DFT results

- the gas-phase reaction SnMe3(NEt2) → SnMe2(NEt2) + Me: PBE0-D3(BJ) enthalpy of bond dissociation at 298 K 268.3 kJ/mol, entropy of reaction at 298 K and 1 bar 164 J/(mol K)
- arsenic-substituted Al0.75Sc0.25N in the wurtzite structure at an anion-site concentration of 2.08%, fully relaxed, single Al36Sc12N47As SQS: r²SCAN+rVV10 (remark: this method missed its lab check) ε∞ (E ⊥ c) 4.91, extraordinary component of the high-frequency dielectric tensor, E ∥ c 5.19
- reaction Ir(acac)(CO)2(g) + SiH2Cl2(g) → IrSi(s) + CH3C(O)CHCCH2(g) + 1/2 CO2(g) + 3/2 CO(g) + 2 HCl(g) + 1/2 H2O(g), acac: acetylacetonate: ωB97M(2) with measured sublimation enthalpies and rev-vdW-DF2's formation energy of the solid (remark: the same calculation in ωB97M-V missed its lab check) enthalpy of reaction at 298 K 2.85 eV
- an isolated pair of neutral O and W atoms, lowest electronic state found, relative to the separate atoms: scalar-relativistic r²SCAN (remark: not checked against measurements; lacks spin-orbit coupling, which matters here) pair interaction energy at an interatomic distance of 1.4 Å -3.589 eV, pair interaction energy at an interatomic distance of 1.5 Å -5.873 eV
- gas-phase electron-impact dissociative ionization e + NiF3 → NiF2⁺ + F + 2e: r²SCAN-D4//ωB97X-D3(BJ) (remark: not checked against measurements) thermochemical threshold at 0 K 14.18 eV
- clean Ge0.875Sn0.125(001)-(2×1) surface, pseudomorphically strained to Ge (−1.9% strain), reaction Si2H6(g) → Si2H5* + H* (dissociative adsorption) at the two atoms of one dimer (bare Ge and bare Ge), periodic surface cell, 2.56 nm²: r²SCAN+rVV10 (remark: one random arrangement of the alloy) d(Si–Ge) at the TS (bond formed) 2.76 Å, d(H–Ge) at the TS (bond formed) 1.65 Å, R(Si-H) in the transition-state geometry, bond broken 1.80 Å, lower bound on the imaginary frequency of the transition state 206 cm-1
- Si-rich hydrogenated amorphous silicon nitride (a-SiN:H, 13 at.% H, Si52N56H16 supercell), reaction Si-N + HF → Si-F + H-N of one molecule with one Si-N bond, at one 1.79 Å bond picked for a low product, with the attacked Si bonded to 3 N and 1 Si, and the leaving N to 3 Si at angles of 111° and 128° to the bond: transition-state theory on r²SCAN+rVV10 (remark: not checked against measurements; the glass is a bond-switching model; the highest of 2 saddles; no tunnelling or back reaction) log₁₀ A (pre-exponential factor A in s⁻¹, with zero-point correction, 25 °C) 12.6, log10 of the rate constant in s⁻¹ from the pre-reaction complex at 400 °C 9.6, log10 of the reaction rate per bond in s⁻¹ at 400 °C, in equilibrium with the gas at 1 bar 4.2, log₁₀ A (pre-exponential factor A in s⁻¹, with zero-point correction, 400 °C) 12.6, log10 of the rate constant in s⁻¹ from the pre-reaction complex at 900 °C 10.8, log10 of the reaction rate per bond in s⁻¹ at 900 °C, in equilibrium with the gas at 1 bar 4.7
- silicon (Si) (Fd-3m, No. 227), ordered C-for-Si substitution (1 per 8 Si sites), P-43m Si7C cell, zero net charge, (111)[11-2] shear deformation with all other strains free to relax: DFT-PBEsol shear stress based on instantaneous area at a shear strain γ of 1.4% 0.82 GPa, shear stress based on instantaneous area at a shear strain γ of 3.5% 1.95 GPa, shear stress based on instantaneous area at a shear strain γ of 7% 3.51 GPa, shear stress based on instantaneous area at a shear strain γ of 10.5% 4.55 GPa, shear stress based on instantaneous area at a shear strain γ of 14% 5.10 GPa, shear stress based on instantaneous area at a shear strain γ of 17.5% 5.53 GPa
- reaction Al(acac)(CH3)* → Al(acac)* + CH3* on Al/Rh-terminated RhAl(110), acac: acetylacetonate: rev-vdW-DF2 Al–C distance in the transition state, breaking bond 2.62 Å, abs(ν_imag) at the TS, rigid slab 150 cm-1, net atomic Bader charges summed over the adsorbate in the transition state 0.39 e, zero-point energy contribution to the forward activation barrier 0.00 eV
- bare NiAl(110), O atom (bonded to 2 Al and Ni of the surface) of adsorbed atomic O, coverage 1.08 per nm²: PBEsol ΔSCF on r²SCAN+rVV10 geometries (remark: its lab check passed, but had no case like this) O 1s core-level binding energy relative to E_F (calibrated against one experimental peak) 529.93 eV
- silylation channel of the gas-phase NbI5 + Si2H6 reaction leading to Nb(SiH3)I4 + SiH3I: PBE0-D3(BJ)//ωB97X-D3(BJ) (remark: not checked against measurements) ΔH of reaction at 298 K 5.7 kJ/mol
- N2H4 adsorbed on Mo(110) precovered with 5.3 Br per nm², 1.12 nm² cell: rev-vdW-DF2 (remark: the layer rearranges into a higher form than its reference, and a lower one may exist) d_min(N–Mo), adsorbate N to surface Mo 2.27 Å, r(N–H) within the adsorbate 1.03 Å, internal N-N bond length of the adsorbate 1.48 Å
- α-aluminium fluoride: rev-vdW-DF2 (remark: not checked against measurements) G_f at 200 °C vs. solid Al and F2 gas at 1 bar (harmonic) -3.332 eV per atom, G_f at 300 °C vs. solid Al and F2 gas at 1 bar (harmonic) -3.265 eV per atom, G_f at 400 °C vs. solid Al and F2 gas at 1 bar (harmonic) -3.199 eV per atom
- non-crystalline In–Ga–Zn oxide with [In]:[Ga]:[Zn] = 10:1:1, O atom (bonded to 3 In; 2.74 Å from the defect) at an O vacancy holding one H (charge +1; as H on metal; the missing O was bonded to 3 In; nearest metals In at 2.0 Å, In at 2.3 Å, In at 2.4 Å, In at 3.1 Å and In at 3.6 Å): HSE06 on r²SCAN geometries (remark: such values missed their lab check; a learned potential made the glass) ¹⁷O quadrupolar coupling constant C_Q 5.95 MHz
- w-GaN with 18.8% Hf and 6.25% compensating vacancies on the cation sublattice, fully relaxed, single Ga36Hf9N48 SQS: r²SCAN+rVV10 (remark: not checked against measurements) longitudinal acoustic velocity along c (open circuit) 5.73 km/s
- non-crystalline In–Ga–Zn oxide with [In]:[Ga]:[Zn] = 5:1:6, O atom (bonded to 2 In and 1 Zn at 1.94 to 2.03 Å), quenched sample no. 4, free of defects: LAK on r²SCAN geometries (remark: such values missed their lab check; a learned potential made the glass) ¹⁷O quadrupolar coupling constant C_Q 4.72 MHz